First-principles data

HSE predicts that the vacancy–aluminum complex (V_O–Al_La) in hexagonal La2O3 (charge +1, spin 1/2, on the O site with 6 La at a mean 2.73 Å, about Cs symmetry, nucleus: La with 6 O at 2.32 to 2.70 Å, 4.15 Å from the atom with the most spin, mean of 2 alike) (remark: the isotropic part lacks core polarization) has a ¹³⁹La A-tensor principal component (smallest in magnitude) of 93.3 MHz, a lanthanum-139 principal hyperfine constant A2 (second largest in magnitude) of 94.5 MHz and a ¹³⁹La A-tensor principal component (largest in magnitude) of 143 MHz.